Computed values

YZrInGa (space group P4mm), on the lattice of ScZrInGa; HISS; density of states within about 0.2 eV of the Fermi level 0.594 states/eV per atom
Al3CuSb2Te2 (space group No. 115); PET-OMAD-S (machine-learned potential); volume 28.0 Å³/atom
RuTa4W (space group No. 123); r2SCAN+SOC; volume 16.8 Å³/atom
AlAsGeSe (space group P3m1); mTASK (remark: doubtful); mean electron effective mass 0.53 m_e
P4Ta (space group No. 15); DFT-HSE06; formation energy -0.38 eV/atom
CsH2Si (space group No. 5); DFT-r2SCAN (remark: doubtful); hole mass (harmonic mean over directions) 5.912 m_e
AlCu2Mo (space group No. 10); OFR2; density of states within about 0.2 eV of the Fermi level 0.497 states/eV per atom; mean Fermi velocity 3.643 10⁵ m/s
ordered In0.25Ga0.5Al0.25Sb (space group No. 82); SOGGA (remark: without LO-TO splitting); highest zone-center phonon frequency 302 cm-1
RbRhTe2 (space group R-3m); DFT-r2SCAN (remark: doubtful); hole mass (harmonic mean over directions) 0.652 m_e
Al2Ir (space group No. 189); DFT-r2SCAN; lattice constant a 7.104 Å; lattice constant c 2.973 Å; density 9.440 g/cm³; mean distance to the nearest neighbour 2.570 Å
FrInTe2 (space group No. 194); DFT-PBEsol; elastic constant C13 18.80 GPa; elastic constant C33 54.24 GPa; elastic constant C44 13.35 GPa; Poisson's ratio (Hill average) 0.315; longitudinal speed of sound in a polycrystal 2.606 km/s; transverse speed of sound in a polycrystal 1.354 km/s
Ag2HgS3SiTe (space group No. 8); r2SCAN+D3(BJ)-ATM; hole mass (harmonic mean over directions) 0.727 m_e